DFT results

When BeCd2Te4Zn (No. 160) is calculated with PBE0+SOC, the lowest zone-center optical phonon frequency (negative if imaginary) is 28.36 cm^-1.
We ran rev-vdW-DF2 on AuIn2SbTe2 (No. 119) (at the lattice parameters of AgIn2SbTe2) and found that its lowest zone-center optical phonon frequency (negative if imaginary) is 21.90 cm^-1.
We ran PET-OMAD-S (machine-learned potential) on Zr3Al (P63/mmc) and found that its lowest zone-center optical phonon frequency (negative if imaginary) is 81.51 cm^-1.
When Ga2IrSc (No. 63) is calculated with PET-OMat-S (machine-learned potential), the lowest zone-center optical phonon frequency (negative if imaginary) is 69.95 cm^-1.